Li-doped polar orthorhombic HfO2 (Pca2₁) with Li on 6.25% of cation sites and charge-compensating vacancies on 4.69% of O sites (stress-free, one quasi-random Hf30Li2O61 cell) was studied in LDA, where its mean strain-clamped static permittivity, electronic plus ionic equals 23.6, its κ along the long axis a (static, fixed strain) equals 19.1, its b-axis static k value at fixed strain equals 23.5 and its ε33^S (static, polar axis c) equals 28.3.
Within r²SCAN+rVV10, monoclinic (P21/c) Hf0.5Zr0.5O2 with Sr on 3.12% of the cation sites and Ta on 6.25% of the cation sites (stress-free, one quasi-random Zr15Hf14Ta2SrO64 cell) is found to have a mean strain-clamped static permittivity, electronic plus ionic of 19.2, a minimum principal value of the static relative permittivity tensor at fixed strain of 15.5, a middle principal static relative permittivity at fixed strain of 20.3 and a greatest principal value of the static relative permittivity tensor at zero strain change of 22.0.
perovskite CaTiO3 with 1 Zn for Ti and 2 La for Ca in 8 formula units (lowest arrangement found, stress-free, space group P1, pseudocubic axes a ≤ b ≤ c, single domain at 0 K and fixed strain) was studied in LDA (remark: the same calculation in r2SCAN+rVV10 missed its lab check; the perovskite cell's tilts and polarity may come from its cation order; the cell is polar, so this may be a frozen ferroelectric's response; r2SCAN+rVV10 overestimates undoped CaTiO3's permittivity), where its isotropic average of the static dielectric tensor equals 112, its static dielectric constant ε0 in the a direction equals 125, its static dielectric constant along b equals 74.6 and its static permittivity εc equals 137.
Within r2SCAN, tetragonal (P42/nmc) Hf0.5Zr0.5O2 with Y on 3.12% of the cation sites and F on 1.56% of the anion sites (stress-free, one quasi-random Zr16Hf15YO63F cell) (remark: the same calculation in r2SCAN+rVV10 missed its lab check; functionals disagree widely) is found to have a mean strain-clamped static permittivity, electronic plus ionic of 87.8, a minimum principal value of the static relative permittivity tensor at fixed strain of 18.0, a middle principal static relative permittivity at fixed strain of 114.8 and a greatest principal value of the static relative permittivity tensor at zero strain change of 130.5.
Within LDA, rutile TiO2 codoped with 3 Sb_Ti and 1 Li_Ti per 16 f.u. (lowest arrangement found, stress-free, space group C2, the ideal rutile cell's axes a ≤ b, single domain at 0 K and fixed strain) (remark: the same calculation in r2SCAN+rVV10 missed its lab check; the rutile cell can't hold a distortion that may lower it; functionals disagree over twofold along one direction; undoped rutile TiO2 comes out much too soft) is found to have an isotropic average of the static dielectric tensor of 89.2, a static dielectric constant ε0 in the a direction of 86.5, a static dielectric constant along b of 96.9 and a static permittivity εc of 84.2.
Within PBEsol, Y+P co-substituted Hf0.5Zr0.5O2 with the tetragonal P42/nmc structure (cation-site fractions: 6.25% Y, 6.25% P) (stress-free, one quasi-random Hf14Zr14Y2P2O64 cell) (remark: the same calculation in r2SCAN+rVV10 missed its lab check; the tetragonal cell is distorted, and is tetragonal only on average; linear only in small fields) is found to have a mean strain-clamped static permittivity, electronic plus ionic of 36.3, a minimum principal value of the static relative permittivity tensor at fixed strain of 24.2, a middle principal static relative permittivity at fixed strain of 39.7 and a greatest principal value of the static relative permittivity tensor at zero strain change of 44.9.
Within r²SCAN+rVV10 with PBEsol's Born charges and ε∞, perovskite SrZrO3 with 1 Si for Zr in 8 formula units (stress-free, space group R-3, pseudocubic axes a ≤ b ≤ c, single domain at 0 K and fixed strain) (remark: this method missed its lab check) is found to have an isotropic average of the static dielectric tensor of 44.9, a static dielectric constant ε0 in the a direction of 44.9, a static dielectric constant along b of 44.9 and a static permittivity εc of 44.9.
Ruddlesden-Popper Sr5Ti4O13 with 2 Ca for Sr in 2 formula units (lowest arrangement found, stress-free, space group Cc, the ideal Ruddlesden-Popper cell's axes a ≤ b, single domain at 0 K and fixed strain) was studied in r²SCAN+rVV10 with PBEsol's Born charges and ε∞ (remark: this method missed its lab check; functionals disagree over twofold along one direction; the cell is polar, so this may be a frozen ferroelectric's response), where its isotropic average of the static dielectric tensor equals 192, its static dielectric constant ε0 in the a direction equals 264, its static dielectric constant along b equals 264 and its static permittivity εc equals 49.0.
P42/nmc-phase ZrO2 whose cation sites are 3.12% V and whose anion sites are 1.56% N (stress-free, one quasi-random Zr31VO63N cell) was studied in PBEsol (remark: the same calculation in r2SCAN+rVV10 missed its lab check), where its mean strain-clamped static permittivity, electronic plus ionic equals 48.1, its minimum principal value of the static relative permittivity tensor at fixed strain equals 20.7, its middle principal static relative permittivity at fixed strain equals 61.3 and its greatest principal value of the static relative permittivity tensor at zero strain change equals 62.2.
Within PBEsol, perovskite PbTiO3 ((111) film at +2% biaxial strain, space group Cm, pseudocubic axes a ≤ b ≤ c, single domain at 0 K and fixed strain) (remark: the same calculation in r2SCAN+rVV10 missed its lab check; the cell is polar, so this may be a frozen ferroelectric's response) is found to have an isotropic average of the static dielectric tensor of 157, a static dielectric constant εs normal to the film plane of 142, a static dielectric constant ε0 in the a direction of 212, a static dielectric constant along b of 212 and a static permittivity εc of 45.9.
Within PBEsol, tetragonal (P42/nmc) Hf0.25Zr0.75O2:Ba with Ba at a cation-site fraction of 3.12% and compensating V_O at an O-site fraction of 1.56% (stress-free, one quasi-random Zr24Hf7BaO63 cell) (remark: the same calculation in r2SCAN+rVV10 missed its lab check; the tetragonal cell is distorted, and is tetragonal only on average) is found to have a mean strain-clamped static permittivity, electronic plus ionic of 38.1, a minimum principal value of the static relative permittivity tensor at fixed strain of 26.9, a middle principal static relative permittivity at fixed strain of 40.2 and a greatest principal value of the static relative permittivity tensor at zero strain change of 47.3.
Tb-doped polar orthorhombic ZrO2 (Pca2₁) with Tb on 12.5% of cation sites and charge-compensating vacancies on 3.12% of O sites (stress-free, one quasi-random Zr28Tb4O62 cell) was studied in HSE06 (remark: a more distorted form of the stress-free polar phase is lower), where its mean strain-clamped static permittivity, electronic plus ionic equals 25.5, its κ along the long axis a (static, fixed strain) equals 20.6, its b-axis static k value at fixed strain equals 25.7 and its ε33^S (static, polar axis c) equals 30.3.
HfO2 with the monoclinic P21/c structure and dual cation substitution by Ba (6.25%) and Ta (12.5%) (stress-free, one quasi-random Hf26Ta4Ba2O64 cell) was studied in r2SCAN, where its mean strain-clamped static permittivity, electronic plus ionic equals 21.0, its minimum principal value of the static relative permittivity tensor at fixed strain equals 16.3, its middle principal static relative permittivity at fixed strain equals 21.8 and its greatest principal value of the static relative permittivity tensor at zero strain change equals 25.0.
ZrO2 with the monoclinic P21/c structure and dual cation substitution by Mg (6.25%) and Mo (6.25%) (stress-free, one quasi-random Zr28Mg2Mo2O64 cell) was studied in PBEsol, where its mean strain-clamped static permittivity, electronic plus ionic equals 22.5, its minimum principal value of the static relative permittivity tensor at fixed strain equals 17.9, its middle principal static relative permittivity at fixed strain equals 23.8 and its greatest principal value of the static relative permittivity tensor at zero strain change equals 25.7.
Within LDA, TiO2 in the rutile structure with In on 2 of the Ti sites and 1 O site left vacant in 16 formula units (lowest arrangement found, stress-free, space group P1, the ideal rutile cell's axes a ≤ b, single domain at 0 K and fixed strain) (remark: the same calculation in r2SCAN+rVV10 missed its lab check; the rutile cell can't hold a distortion that may lower it; undoped rutile TiO2 comes out much too soft) is found to have an isotropic average of the static dielectric tensor of 90.6, a static dielectric constant ε0 in the a direction of 57.5, a static dielectric constant along b of 57.4 and a static permittivity εc of 157.
the Ruddlesden-Popper phase Ba4Ti3O10 ((001) film at +2% biaxial strain, space group Fmm2, the ideal Ruddlesden-Popper cell's axes a ≤ b, single domain at 0 K and fixed strain) was studied in r²SCAN+rVV10 with PBEsol's Born charges and ε∞ (remark: this method missed its lab check), where its isotropic average of the static dielectric tensor equals 28.9, its static dielectric constant εs normal to the film plane equals 28.7, its static dielectric constant ε0 in the a direction equals 29.1, its static dielectric constant along b equals 29.1 and its static permittivity εc equals 28.7.
a perovskite (SrZrO3)_8 cell with Al occupying 1 and Ta occupying 1 of the Zr positions (lowest arrangement found, stress-free, space group P-1, pseudocubic axes a ≤ b ≤ c, single domain at 0 K and fixed strain) was studied in r²SCAN+rVV10 with PBEsol's Born charges and ε∞ (remark: this method missed its lab check), where its isotropic average of the static dielectric tensor equals 43.1, its static dielectric constant ε0 in the a direction equals 39.0, its static dielectric constant along b equals 42.5 and its static permittivity εc equals 47.9.
Within HSE06, t-HfO2 (P42/nmc) co-doped on the anion sublattice with 1.56% N and 1.56% H (stress-free, Hf32O62NH cell) (remark: the same calculation in r2SCAN+rVV10 missed its lab check; functionals disagree widely) is found to have a mean strain-clamped static permittivity, electronic plus ionic of 90.0, a minimum principal value of the static relative permittivity tensor at fixed strain of 17.7, a middle principal static relative permittivity at fixed strain of 114.4 and a greatest principal value of the static relative permittivity tensor at zero strain change of 138.0.
Within r²SCAN+rVV10 with PBEsol's Born charges and ε∞, perovskite SrZrO3 with 1 Y for Zr and 1 Ta for Zr in 8 formula units (lowest arrangement found, stress-free, space group P-1, pseudocubic axes a ≤ b ≤ c, single domain at 0 K and fixed strain) (remark: this method missed its lab check) is found to have an isotropic average of the static dielectric tensor of 39.4, a static dielectric constant ε0 in the a direction of 44.3, a static dielectric constant along b of 42.0 and a static permittivity εc of 32.0.
the 24-formula-unit anatase TiO2 cell containing 2 Ga_Ti and 1 oxygen vacancy (V_O) (lowest arrangement found, stress-free, space group Pm, the ideal anatase cell's axes a ≤ b, single domain at 0 K and fixed strain) was studied in r²SCAN+rVV10 with PBEsol's Born charges and ε∞ (remark: this method missed its lab check), where its isotropic average of the static dielectric tensor equals 40.2, its static dielectric constant ε0 in the a direction equals 43.8, its static dielectric constant along b equals 52.1 and its static permittivity εc equals 24.7.
Hf0.5Zr0.5O2 with the monoclinic P21/c structure and dual cation substitution by Mg (3.12%) and Ta (6.25%) (stress-free, one quasi-random Zr15Hf14Ta2MgO64 cell) was studied in LDA, where its mean strain-clamped static permittivity, electronic plus ionic equals 18.9, its minimum principal value of the static relative permittivity tensor at fixed strain equals 15.4, its middle principal static relative permittivity at fixed strain equals 19.6 and its greatest principal value of the static relative permittivity tensor at zero strain change equals 21.6.
Within LDA, a perovskite (BaTiO3)_8 cell with 1 O missing and Zn occupying 1 of the Ti positions (lowest arrangement found, stress-free, space group Cm, pseudocubic axes a ≤ b ≤ c, single domain at 0 K and fixed strain) (remark: the same calculation in r2SCAN+rVV10 missed its lab check; the cell is polar, so this may be a frozen ferroelectric's response) is found to have an isotropic average of the static dielectric tensor of 139, a static dielectric constant ε0 in the a direction of 181, a static dielectric constant along b of 181 and a static permittivity εc of 57.0.
Within LDA, polar orthorhombic (Pca21) Hf0.5Zr0.5O2 with Mg on 6.25% of the cation sites and Ta on 12.5% of the cation sites (stress-free, one quasi-random Hf13Zr13Ta4Mg2O64 cell) is found to have a mean strain-clamped static permittivity, electronic plus ionic of 23.5, a κ along the long axis a (static, fixed strain) of 20.8, a b-axis static k value at fixed strain of 25.8 and an ε33^S (static, polar axis c) of 23.8.
Within LDA, rock-salt BaO with 4 Ca for Ba in 16 formula units (one quasi-random cell, stress-free, space group P1, pseudocubic axes a ≤ b ≤ c, single domain at 0 K and fixed strain) (remark: the same calculation in r2SCAN+rVV10 missed its lab check; the cell is polar, so this may be a frozen ferroelectric's response) is found to have an isotropic average of the static dielectric tensor of 35.5, a static dielectric constant ε0 in the a direction of 48.7, a static dielectric constant along b of 34.2 and a static permittivity εc of 23.6.
m-ZrO2 (P21/c) with 1.56% N and 1.56% H on the anion sublattice (stress-free, Zr32O62NH cell) was studied in PBEsol, where its mean strain-clamped static permittivity, electronic plus ionic equals 20.5, its minimum principal value of the static relative permittivity tensor at fixed strain equals 17.1, its middle principal static relative permittivity at fixed strain equals 21.4 and its greatest principal value of the static relative permittivity tensor at zero strain change equals 22.9.
Within r2SCAN, monoclinic (P21/c) Hf0.5Zr0.5O2 with Sc on 9.38% of the cation sites and P on 9.38% of the cation sites (stress-free, one quasi-random Hf13Zr13Sc3P3O64 cell) is found to have a mean strain-clamped static permittivity, electronic plus ionic of 18.6, a minimum principal value of the static relative permittivity tensor at fixed strain of 15.3, a middle principal static relative permittivity at fixed strain of 17.0 and a greatest principal value of the static relative permittivity tensor at zero strain change of 23.3.
m-phase Hf0.75Zr0.25O2 (P21/c) with a silicon content of 3.12% of all cations (stress-free, one quasi-random Hf23Zr8SiO64 cell) was studied in HSE06, where its mean strain-clamped static permittivity, electronic plus ionic equals 17.3, its minimum principal value of the static relative permittivity tensor at fixed strain equals 14.8, its middle principal static relative permittivity at fixed strain equals 17.6 and its greatest principal value of the static relative permittivity tensor at zero strain change equals 19.7.
Within PBEsol, Gd–Si co-doped polar o-phase Hf0.5Zr0.5O2 (Pca2_1) with Gd on 12.5% and Si on 6.25% of cation sites, compensated by vacancies on 3.12% of O sites (stress-free, one quasi-random Hf13Zr13Gd4Si2O62 cell) (remark: a more distorted form of the stress-free polar phase is lower) is found to have a mean strain-clamped static permittivity, electronic plus ionic of 26.4, a κ along the long axis a (static, fixed strain) of 21.9, a b-axis static k value at fixed strain of 27.0 and an ε33^S (static, polar axis c) of 30.2.
Within PBEsol, polar orthorhombic (Pca21) Hf0.5Zr0.5O2 with Al on 6.25% of the cation sites and H on 3.12% of the anion sites (stress-free, one quasi-random Hf15Zr15Al2O62H2 cell) is found to have a mean strain-clamped static permittivity, electronic plus ionic of 24.5, a κ along the long axis a (static, fixed strain) of 20.7, a b-axis static k value at fixed strain of 26.4 and an ε33^S (static, polar axis c) of 26.5.
Y-doped polar orthorhombic HfO2 (Pca2₁) with Y on 12.5% of cation sites and charge-compensating vacancies on 3.12% of O sites ((001) film at -2% biaxial strain, one quasi-random Hf28Y4O62 cell) was studied in r2SCAN (remark: not checked against measurements), where its mean strain-clamped static permittivity, electronic plus ionic equals 21.3, its static relative permittivity εr along the film normal at constant strain equals 24.3, its ⟨ε∞⟩ equals 4.58, its κ along the long axis a (static, fixed strain) equals 18.6, its b-axis static k value at fixed strain equals 20.9 and its ε33^S (static, polar axis c) equals 24.3.
Ti-doped tetragonal Hf0.5Zr0.5O2 (P42/nmc) with 12.5% of the cation sites substituted (clamped to the polar phase's (001) plane at -2% biaxial strain, in its own lowest orientation, one quasi-random Hf14Zr14Ti4O64 cell) was studied in PBEsol (remark: the same calculation in r2SCAN+rVV10 missed its lab check; the tetragonal cell is distorted, and is tetragonal only on average), where its mean strain-clamped static permittivity, electronic plus ionic equals 34.1, its static dielectric constant ε33 along the film normal (fixed strain, 4-fold axis along the normal) equals 21.1, its minimum principal value of the static relative permittivity tensor at fixed strain equals 20.9, its middle principal static relative permittivity at fixed strain equals 34.1 and its greatest principal value of the static relative permittivity tensor at zero strain change equals 47.2.
Mg-doped polar orthorhombic Hf0.25Zr0.75O2 (Pca2₁) with Mg on 3.12% of cation sites and charge-compensating vacancies on 1.56% of O sites (stress-free, one quasi-random Zr24Hf7MgO63 cell) was studied in HSE06, where its mean strain-clamped static permittivity, electronic plus ionic equals 23.7, its κ along the long axis a (static, fixed strain) equals 20.1, its b-axis static k value at fixed strain equals 25.2 and its ε33^S (static, polar axis c) equals 25.9.